DFT results

When triclinic Bi2O2(SO3) (space group #1) is calculated with r2SCANh, the calculated minimum direct band gap is 3.84 eV, the calculated E_gap with SO coupling is 2.56 eV, the density is 7.60 g/cm3 and the decomposition energy (negative if stable) is 106 meV/atom.